DFT results

When the Ti-Cu-Al compound Ti5Cu3Al2 [P3m1] is calculated with r²SCAN, the a-axis lattice constant is 2.842 Å and the c is 21.78 Å.
When a nitrogen substitutional on carbon (next to 6 Zr) in HfZr3Al2C2 (hafnium zirconium aluminum carbide) [P3m1] (1-in-8 replacement) is calculated with r²SCAN, the a-axis lattice constant is 3.298 Å, the c is 14.49 Å, the ⟨d⟩ from the doped site to its 6 NNs is 2.276 Å and the volumetric strain based on volume per atom is -0.712 %.
We ran r²SCAN on a carbon substitutional on nitrogen in FeRhCo2N (iron rhodium cobalt nitride) [P2/m] (1-in-6 replacement) and found that its a-axis lattice constant is 3.745 Å, its b-axis lattice constant is 3.745 Å, its c is 3.884 Å, its ⟨d⟩ from the doped site to its 6 NNs is 1.897 Å and its volumetric strain based on volume per atom is 0.273 %.
When Cu6Zn [R-3] is calculated with r²SCAN, the a-axis lattice constant is 6.742 Å, the c is 6.243 Å, the D_calc is 9.053 g/cm^3, the mean nearest-neighbor separation is 2.534 Å and the minimum nearest-neighbour distance is 2.531 Å.